Computed values

formula & space group & lab value & theory & result \\
\hline
Rh3Pt/Rh(111) (ε = +1%) & - & - & VASP (RPBE) & d-band centre -1.72 eV; lowest exchange energy with the second layer 0.37 eV; height of OH above the scaling line 0.02 eV; overpotential of oxygen reduction 1.13 V \\
Co1 P1 W1 & Pnma & - & r²SCAN & density 12.68 g/cm³; energy above competing phases 7 meV/atom; cohesive energy 5.73 eV/atom; states at Fermi level 0.37 per eV per atom \\
B2 caesium hydride & - & - & r²SCAN & net magnetic moment 0.00 μB/atom \\
Rh1 S1 Sb1 & Pmn2_1 & Rh1 S1 Sb1 (pyrite-type derivative): density = 7.79 g/cm³ (298 K, ordered, X-ray density) & r2SCAN+rVV10 & density 7.45 g/cm³; cohesive energy 4.56 eV/atom \\
Rh3 S1 Te1 & P4mm & - & r²SCAN & density 9.04 g/cm³; energy above competing phases 37 meV/atom; cohesive energy 4.67 eV/atom; states at Fermi level 0.52 per eV per atom \\
Si1 Te6 Zn4 & C222 & - & r2SCAN+rVV10 & volume 29.1 Å³/atom \\
bismuth in the (001) face of silicon with the chlorine chemical potential set to Δμ = −0.45 eV & - & - & VASP (PBE) & surface energy 0.808 J/m²; clearing potential -0.867 eV; mean surface stress 0.196 N/m; distance to a phase boundary 0.42 eV; segregation energy -2.19 eV \\
NV⁻ in strained 3C-SiC (back-site Ge, ε = (−2, +2, −2)%) & - & - & r2SCAN energies of spin-polarised determinants & zero-spin state above the triplet 0.14 eV \\
Ag(100)|MgO|NiO|ZnO at +0.3% strain & - & - & PBE+U & work function 3.55 eV; ordering energy 70.8 meV; work of separation 0.370 J/m² \\
SmZnPO & R-3m & - & r²SCAN & density 6.32 g/cm³; energy above competing phases -79 meV/atom \\
Zr2Si2AsTe & I4/mmm & - & r²SCAN & volume 21.2 Å³/atom \\
Ag4 Ba1 S3 & R-3c & - & r2SCAN+rVV10 & net magnetic moment 0.00 μB/atom \\